Calculated properties

Crystal  Functional  Remark  Result
one P atom on free-standing pristine monolayer h-BN  HSE06-D3(BJ) on r²SCAN+rVV10 geometries  r2SCAN+rVV10 missed the one such barrier measured; bonds of the sheet break open; the guest pulls one of the sheet's atoms from its place; the atom probably desorbs more easily than it passes; assumes that the spin changes freely; partly strain, at r2SCAN+rVV10's lattice constant  barrier to pass through the sheet from where it lands 5.95 eV
one Ni atom on free-standing graphene with a 21.8° tilt boundary of pentagons and heptagons  HSE06+rVV10 on r²SCAN+rVV10 geometries  not checked against measurements  barrier to pass through the sheet from where it lands 4.24 eV
Mo adatom on free-standing 1L 1H-MoTe2 with one top-face Te atom exchanged for O  RPBE on r²SCAN+rVV10 geometries  not checked against measurements; a trap on the path costs more to leave; from below, a trap on the path costs more to leave  barrier to pass through the sheet from where it lands (from above) 1.21 eV; barrier to pass through the sheet from where it lands (from below) 0.77 eV
one Na atom on a suspended graphene membrane with two adjacent carbon atoms missing  RPBE on r²SCAN+rVV10 geometries  not checked against measurements  barrier to pass through the sheet from where it lands 4.99 eV
one Mo atom on free-standing monolayer h-BN with a single B vacancy, at 2% biaxial tension  RPBE on r²SCAN+rVV10 geometries  not checked against measurements; leaving the opening costs more  barrier to pass through the sheet from where it lands 1.85 eV
one Ag atom on a free-standing octahedral (1T) PtS2 monolayer missing one S atom from its upper face  HSE06+rVV10 on r²SCAN+rVV10 geometries  not checked against measurements  barrier to pass through the sheet from where it lands (from above) 3.26 eV; barrier to pass through the sheet from where it lands (from below) 2.50 eV
one cobalt atom on free-standing graphene with a double vacancy whose 4 edge atoms are replaced by oxygen  r²SCAN+rVV10  not checked against measurements; the atom falls into the opening, which then holds it; leaving the opening costs more  barrier to pass through the sheet from where it lands 0.00 eV
single In atom on suspended single-layer 1H-TaS2 with one V_S in the top face  rev-vdW-DF2  not checked against measurements  barrier to pass through the sheet from where it lands (from above) 4.42 eV; barrier to pass through the sheet from where it lands (from below) 4.55 eV
single Mg atom on suspended single-layer 1H-NbS2 with one V_S in the top face  rev-vdW-DF2  not checked against measurements  barrier to pass through the sheet from where it lands (from above) 2.32 eV; barrier to pass through the sheet from where it lands (from below) 2.32 eV
single Zr atom on suspended single-layer 1H-MoS2 with one V_S in the top face  r²SCAN+rVV10  not checked against measurements  barrier to pass through the sheet from where it lands (from above) 5.41 eV; barrier to pass through the sheet from where it lands (from below) 2.34 eV
one K atom on a free-standing octahedral (1T) SnS2 monolayer missing one S atom from its upper face  RPBE on r²SCAN+rVV10 geometries  not checked against measurements  barrier to pass through the sheet from where it lands (from above) 2.12 eV; barrier to pass through the sheet from where it lands (from below) 2.40 eV
one Zn atom on free-standing monolayer 1H-MoSe2 with two neighbouring empty Se columns  HSE06+rVV10 on r²SCAN+rVV10 geometries  not checked against measurements; assumes that the spin changes freely; leaving the opening costs more  barrier to pass through the sheet from where it lands 0.30 eV
Pt adatom on free-standing 1L 1H-MoTe2 with one top-face Te atom exchanged for O  rev-vdW-DF2 on r²SCAN+rVV10 geometries  not checked against measurements; a trap on the path costs more to leave; from below, a trap on the path costs more to leave  barrier to pass through the sheet from where it lands (from above) 0.45 eV; barrier to pass through the sheet from where it lands (from below) 0.72 eV
one In atom on free-standing monolayer 1T-ZrS2 with two S vacancies, one in each face and as close as they can be  RPBE on r²SCAN+rVV10 geometries  not checked against measurements; the empty opening is metastable; assumes that the spin changes freely  barrier to pass through the sheet from where it lands 1.52 eV
Mn single atom + V_S(top) + V_S(bottom), same column, in free-standing 1H-NbS2 monolayer  rev-vdW-DF2  not checked against measurements; assumes that the spin changes freely  barrier to pass through the sheet from where it lands 1.80 eV
one bismuth atom on free-standing graphene with a six-atom hole (one ring) whose 6 rim atoms each carry one hydrogen atom  RPBE on r²SCAN+rVV10 geometries  not checked against measurements; assumes that the spin changes freely  barrier to pass through the sheet from where it lands 1.95 eV